Simulation summary

With LDA, we obtain for orthorhombic perovskite BaTiO3 (under biaxial strain of +1.5% in the (010) plane) a conduction-band effective mass of 0.73 mₑ. Experimentally, unstrained BaTiO3 (phase not stated) has an electron mass of 10 m_e (smallest effective mass, slightly oxygen-deficient). With PBE+U, we obtain for Ca3CoIrO6 [C2/c, no. 15] a ΔE_f of -2.38 eV atom⁻¹.